Bi3SbTe6(20-3) (No. 11) / r²SCAN+D4 (remark: may be polar) / surface energy 0.23 J m⁻²